First-principles data

r2SCAN run on ordered inverse spinel zinc orthostannate (P4_122, #91), Cr_Zn, lattice site of multiplicity 4 and Wyckoff letter a, bonded to 6 O, bond lengths averaging 2.13 Å (remark: this charge state isn't settled) finished: distance from the Cr atom to its nearest neighbour, O (charge +2) = 1.89 Å, displacement of the Cr atom from the lattice site (charge +2) = 0.05 Å, distance from the Cr atom to its nearest neighbour, O (charge +1) = 1.99 Å, displacement of the Cr atom from the lattice site (charge +1) = 0.10 Å
DD-RSH-CAM run on YAG (YAG), Cr_i finished: distance from the Cr atom to its nearest neighbour, O (charge +5) = 1.59 Å, distance from the Cr atom to its nearest neighbour, O (charge +4) = 1.75 Å, distance from the Cr atom to its nearest neighbour, O (charge +3) = 1.82 Å, distance from the Cr atom to its nearest neighbour, O (charge +2) = 1.90 Å, distance from the Cr atom to its nearest neighbour, O (charge +1) = 1.92 Å